Calculated properties

Calculations on the aqueous equilibrium [Sn(H2O)6]⁴⁺ ⇌ [Sn(OH)(H2O)5]³⁺ + H⁺ with DLPNO-CCSD(T)/CBS//B3LYP-D4 plus ωB97M-V/SMD solvation with no outer waters and a literature proton hydration energy (remark: the same calculation in ωB97M-V/SMD missed its lab check; the method's mean absolute error on like measurements is 4.4 log units) yield a pKa (25 °C) of -17.1.
With RPBE//rev-vdW-DF2, we obtain for cyclo[C(CH2CH3)(O)CHCHCHCH] adsorbed on Ru(0001) (remark: the same calculation in rev-vdW-DF2 missed its lab check) a formation energy relative to CH₄(g), H₂O(g) and H₂(g) of 8.34 eV.
Calculations on BaPd₂P₄ (I4/mmm) (r2SCAN structure) with PBEsol + Boltzmann transport with a constant mean free path (remark: not checked against measurements) yield an orbital magnetoresistance with the field perpendicular to the current (three-axis average, field × mean free path = 100 T nm) of 3.2 %, an orbital magnetoresistance with the field perpendicular to the current (three-axis average, field × mean free path = 1000 T nm) of 89 %, an orbital Δρ_∥/ρ_0 averaged over three axes at Bℓ = 100 T·nm of 0.96 % and an orbital Δρ_∥/ρ_0 averaged over three axes at Bℓ = 1000 T·nm of 20 %.
With B2GP-PLYP-D3(BJ)//ωB97X-D3(BJ), we obtain for the gas-phase dissociative electron attachment e⁻ + GeClBr2 → GeBr2⁻ + Cl (remark: not checked against measurements) a thermochemical reaction threshold ΔE(0 K) of 0.41 eV.
With HSE06 on r2SCAN+rVV10 geometries, we obtain for ZrO₂ in the monoclinic P21/c phase with cation-site fractions of 3.12% Al and 3.12% Y and a compensating O-site vacancy fraction of 1.56% (stress-free, one quasi-random Zr30AlYO63 cell) (remark: not checked against measurements) a HOMO energy relative to the polar Pca2_1 phase, anion-aligned of -0.04 eV and a ΔE_C relative to the polar Pca21 phase (aligned at the anions) of 0.02 eV.
With DD-r2SCAN, we obtain for a vacant Zr site in ordered Hf₀.₅Zr₀.₅O₂ (Pc) (net spin 0 μB at charge -2 and 1 μB at charge -3, in a metastable form at charge -3) (remark: a lower electronic state was found; one charge is never the lowest (negative U); one vibration describes it poorly; from an extrapolated curve; such barriers missed their lab check, and real ones can be far lower) a classical electron-capture energy barrier from the crossing of the configuration-coordinate curves, initial charge -2 of 0.04 eV and a Marcus activation energy for electron capture by the defect in charge state -2 of 0.01 eV.
Calculations on the gas-phase ion-pair formation e⁻ + MePO3H2 → CH3P(O)OH⁺ + OH⁻ + e⁻ (parent molecule: methylphosphonic acid) with r2SCAN-D4//ωB97X-D3(BJ) (remark: not checked against measurements) yield a thermochemical reaction threshold ΔE(0 K) of 10.86 eV.
Calculations on an O atom (bonded to 1 In, 1 Ga and 1 Zn; 3.55 Å from the defect) at an O vacancy (charge +2; the missing O was bonded to 2 In and 2 Zn; nearest metals Zn at 2.2 Å, Zn at 2.4 Å, In at 2.5 Å, In at 2.7 Å and Ga at 2.9 Å) in amorphous phase of In-Ga-Zn-O with 2:1:1 cation stoichiometry with HSE06 on r2SCAN geometries (remark: such values missed their lab check; a learned potential made the glass; includes a lasting rearrangement of the glass) yield a C_Q(¹⁷O) of 5.85 MHz.
Calculations on the reaction ReS₂(g) + e⁻ → ReS⁻(g) + S(g) with B2GP-PLYP-D3(BJ)//ωB97X-D3(BJ) (remark: not checked against measurements) yield a thermochemical reaction threshold ΔE(0 K) of 3.24 eV.
Calculations on the reaction C2H4(g) → C2H4* (addition to dangling bonds; one C atom bonds to each site) at two top atoms that surface each other across a trough (bare Si and bare C) on otherwise H-passivated 4H-SiC(11-20) (1.07 nm² cell) with r2SCAN+rVV10 (remark: not checked against measurements) yield an E(product) − E(separated reactants) of -3.69 eV.
With HISS, we obtain for an Ir dopant on a Si site in alpha-quartz silicon dioxide (net spin 2 μB at charge +1 and 3 μB at charge 0, in a metastable form at charge +1) (remark: from an extrapolated curve; such barriers missed their lab check, and real ones can be far lower) a classical hole-capture energy barrier from the crossing of the configuration-coordinate curves, initial charge 0 of 0.15 eV.
With DFT (PBEsol), we obtain for polar orthorhombic (Pca21) HfO2 with Gd on 3.12% of the cation sites and F on 1.56% of the anion sites (stress-free, one quasi-random Hf31GdO63F cell) an orientationally averaged static dielectric constant, clamped cell of 22.2, a static dielectric constant along the long a axis at fixed strain of 19.8, an ε_b at fixed strain (static) of 24.4 and a clamped static relative permittivity along the polar axis c of 22.4.
Calculations on an ordered monolayer of the thiol C12H26S (R-SH → RS* + ½ H2, R = dodecyl) on clean platinum (111) surface (3.75 molecules per nm², 1 per cell) with r2SCAN+rVV10 on rev-vdW-DF2 geometries (remark: not checked against measurements) yield an average reaction energy per adsorbate (uncoated surface and gas as reference, negative = favourable) of -2.75 eV and a surface work function prior to functionalisation of 5.83 eV.
With a collision-limit estimate on PBE0-D3(BJ), we obtain for the gas-phase reaction GeH3I → GeH2I + H (remark: not checked against measurements) a log10 k_∞ (s⁻¹), upper bound, 200 °C of -18.7, a log10 k_∞ (s⁻¹), upper bound, 300 °C of -12.4 and a log10 k_∞ (s⁻¹), upper bound, 400 °C of -8.0.
With r2SCAN + transition-state theory with r2SCAN vibrations, we obtain for a surface vacancy in fcc Ir(100) (ideal cut) (remark: this method missed its lab check on pure metals' adatoms) a log10[D_defect (cm²/s)] at T = 300 °C of -15.0, a log10 of the surface diffusivity δD_s in cm³/s at 100 °C of -38.7, a log10 of the surface diffusivity δD_s in cm³/s at 300 °C of -28.2 and a log10 of the surface diffusivity δD_s in cm³/s at 400 °C of -25.3.
Calculations on the surface reaction cyclo[CH(SiCl)CHCHCHCH](ads) → Cp(ads) + SiCl(ads) on Si-terminated C49-TiSi₂(021) (a < c < b setting) with r2SCAN+rVV10//rev-vdW-DF2 (remark: not checked against measurements) yield a ΔE of reaction with adsorbates at infinite separation of 0.05 eV.
With scalar-relativistic ωB97M-V, we obtain for an isolated pair of neutral Sc and Cu atoms (lowest electronic state found, head-on collision, by centre-of-mass energy) (remark: not checked against measurements) a r_min(E = 1 eV) of 1.847 Å, a r_min(E = 3 eV) of 1.683 Å, a r_min(E = 10 eV) of 1.427 Å, a r_min(E = 30 eV) of 1.189 Å, a r_min(E = 100 eV) of 0.932 Å and a r_min(E = 300 eV) of 0.709 Å.
With RPBE-D3//r2SCAN+rVV10, we obtain for Mo(NtBu)2(NMe2)2 adsorbed on hydroxylated monoclinic HfO2(-111), with 2.3 terminal OH and 2.3 bridging OH per nm² (coverage 0.57 per nm², intact) (remark: not checked against measurements) an adsorbate binding energy E_b (more negative = stronger binding) of -1.53 eV.
With PBEsol on r2SCAN geometries, we obtain for Mg on Sc's site at the superlattice intrinsic stacking fault on (111) in Al3Sc (Pm-3m) (with a shift of 1/3[-1-12]) (remark: not checked against measurements) a ΔE_seg (site adjacent to the fault plane, nearest position, negative = segregation favored) of -0.268 eV.
With scalar-relativistic Hartree-Fock, we obtain for the Cs + Tl system (two neutral atoms in free space) (lowest electronic state found, head-on collision, by centre-of-mass energy) (remark: not checked against measurements; lacks spin-orbit coupling, which matters here) a r_min(E = 1 eV) of 2.770 Å, a r_min(E = 3 eV) of 2.441 Å, a r_min(E = 10 eV) of 2.043 Å, a r_min(E = 30 eV) of 1.686 Å and a r_min(E = 100 eV) of 1.336 Å.
Calculations on a Ge dopant on a P site in cubic indium(III) phosphide (F-43m) (charge -1, no free-carrier scattering, 1e20 defects/cm³) with r2SCAN + T-matrix and Boltzmann transport (remark: this method missed its lab check on dopants that give free carriers) yield a ⟨τ_ph-def⁻¹⟩ at 0.5 THz (mass difference only) of 0.0069 ns⁻¹, a ⟨τ_ph-def⁻¹⟩ at 1 THz (mass difference only) of 0.16 ns⁻¹, a ⟨τ_ph-def⁻¹⟩ at 1.5 THz (mass difference only) of 1.8 ns⁻¹, a ⟨τ_ph-def⁻¹⟩ at 2 THz (mass difference only) of 5.5 ns⁻¹ and a ⟨τ_ph-def⁻¹⟩ at 3 THz (mass difference only) of 2.5 ns⁻¹.
Calculations on Al_Ga+F near the a-SiO₂/a-InGaZnO₄ interface (model 2) (6.4 Å into the amorphous InGaZnO4 from interface 1) with r2SCAN meta-GGA (remark: one site in one model; shallow levels aren't counted; the passivant doesn't stay bonded at the defect; includes a wider rearrangement of the stack; a charge that is stable in HSE06 wasn't tried in r2SCAN; its depth differs with its charge) yield a thermodynamically stable charge state with E_F at the valence band maximum of amorphous InGaZnO₄ of 1 e and a stable charge q with the Fermi energy at the amorphous InGaZnO₄ conduction-band edge of -1 e.
With r2SCAN meta-GGA, we obtain for amorphous Ru₅₀Ti₅₀ with one added Mo atom (relaxed from the largest voids, mean over sites) (remark: not checked against measurements; a learned potential made the glass; the glass settled further at some sites) a solution energy referenced to bulk Mo of 0.57 eV.
Calculations on an O atom (bonded to 2 In and 1 Zn at 1.96 to 2.08 Å) in low-density a-InGaZnO₄ model with ρ = 4.75 g·cm⁻³ (defect-free, quenched sample 5) with LAK on r2SCAN geometries (remark: such values missed their lab check; a learned potential made the glass) yield a C_Q(¹⁷O) of 4.00 MHz.